Computed values

At the r2SCAN meta-GGA level, substitutional Te on the S site in LiTlSSe (C2) (1 out of 10) shows a calculated max. energy gap near E_F of 1.195 eV and a calculated gap between the highest occupied and lowest unoccupied levels of 1.195 eV.
At the HSE12s+SOC level, substitutional Te on the Se site in Cu2CdSnS2Se2 (Fmm2) (1 out of 8) (remark: doubtful) shows a calculated max. energy gap near E_F of 0.994 eV.
According to HSE06 hybrid DFT, the neutral I self-interstitial in LiAg3I4 (I-42m) (32-atom supercell) has a calculated max. energy gap near E_F of 2.033 eV and a calculated gap between the highest occupied and lowest unoccupied levels of 0.000 eV.
At the HSE06 hybrid DFT level, antifluorite Mg2Si shows a calculated max. energy gap near E_F of 0.563 eV and a calculated gap between the highest occupied and lowest unoccupied levels of 0.563 eV. Experimentally, it has a band gap of 0.77 eV (antifluorite, 0 K).